Calculations on monoclinic Cs₂PrBiS₄ (space group P2/m) with r2SCAN+rVV10 yield an average electron effective mass of 0.43 m₀.
Calculations on CsSiF5 (space group Imm2) with DFT-r2SCAN yield an average electron effective mass of 0.61 m₀.